Simulation summary

Q: What does r2SCAN+rVV10 give for FrAmSe₄ (P4/nbm, #125)?
A: The states at Fermi level with spin-orbit coupling is 0.56 per eV per atom.

Q: What does r²SCAN give for Y₃TeO₇ (Cmcm, #63)?
A: The states at Fermi level with spin-orbit coupling is 0.15 per eV per atom.

Task: estimate the r²SCAN result for Ni₄InSb (Cmcm, #63).
Answer: states at Fermi level with spin-orbit coupling 0.54 per eV per atom

Task: estimate the r²SCAN result for Mg₄AuBi (Pmc2₁, #26).
Answer: states at Fermi level with spin-orbit coupling 0.22 per eV per atom